Formula  Space group  System  Functional  Remark  Result
cubic FeCo  Pm-3m  -  r2SCAN  doubtful  density of electronic states g(E) within roughly 0.4 eV on either side of the Fermi level 0.389 states/eV per atom; spin polarization near the Fermi level -34.51 %
trigonal B3N2P  P3m1  sulfur atom occupying a nitrogen lattice site (site 2 of 2), 1 in 8  PW91  -  density of electronic states g(E) within roughly 0.4 eV on either side of the Fermi level 0.095 states/eV per atom
Li3YBi2  P-3m1  neutral Y vacancy, 36-atom cell  SCAN  doubtful  density of electronic states g(E) within roughly 0.4 eV on either side of the Fermi level 0.248 states/eV per atom
TaMoS2Se2  P-6m2  -  r2SCAN+rVV10  -  density of electronic states g(E) within roughly 0.4 eV on either side of the Fermi level 0.420 states/eV per atom
cubic LiAg7  Fm-3m  copper atom occupying a silver lattice site (next to 12 Ag), 1 in 28  LDA  -  density of electronic states g(E) within roughly 0.4 eV on either side of the Fermi level 0.285 states/eV per atom
MoNiP  P-62m  As substituting for P (3-fold site), 1 in 9  PBE  -  density of electronic states g(E) within roughly 0.4 eV on either side of the Fermi level 0.692 states/eV per atom
hexagonal NbWO4  P-6m2  -  PBE+D3(BJ)  doubtful  density of electronic states g(E) within roughly 0.4 eV on either side of the Fermi level 0.330 states/eV per atom
hexagonal NiCu  P-6m2  -  r2SCAN  -  density of electronic states g(E) within roughly 0.4 eV on either side of the Fermi level 0.990 states/eV per atom; spin polarization near the Fermi level -38.33 %
hexagonal Y3ScB8  P6/mmm  -  LDA  -  density of electronic states g(E) within roughly 0.4 eV on either side of the Fermi level 0.345 states/eV per atom
rhombohedral GdY2Fe9  R3m  -  PBEsol  -  density of electronic states g(E) within roughly 0.4 eV on either side of the Fermi level 1.102 states/eV per atom; spin polarization near the Fermi level -20.64 %; maximum local spin moment 6.721 μB
orthorhombic TiTaC  Imma  -  PBE+rVV10L  -  density of electronic states g(E) within roughly 0.4 eV on either side of the Fermi level 0.624 states/eV per atom
orthorhombic Zr2CSi  Pmc21  neutral hydrogen interstitial defect, 32-atom cell  PBE  -  density of electronic states g(E) within roughly 0.4 eV on either side of the Fermi level 0.317 states/eV per atom
monoclinic Nb2Si3C5  Cm  neutral silicon-site vacancy (site 2 of 2), 30-atom cell  LDA  -  density of electronic states g(E) within roughly 0.4 eV on either side of the Fermi level 0.310 states/eV per atom
monoclinic Nb2AsP  Cm  neutral arsenic-site vacancy (site 2 of 3), 36-atom cell  r2SCAN  -  density of electronic states g(E) within roughly 0.4 eV on either side of the Fermi level 0.356 states/eV per atom
orthorhombic HfZrTiN3  Imm2  neutral hafnium-site vacancy, 30-atom cell  r2SCAN+SOC  -  density of electronic states g(E) within roughly 0.4 eV on either side of the Fermi level 0.263 states/eV per atom
trigonal Sn2S2SeTe  P3m1  antimony atom occupying a tellurium lattice site, 1 in 4  PBE+D3(BJ)  -  density of electronic states g(E) within roughly 0.4 eV on either side of the Fermi level 0.256 states/eV per atom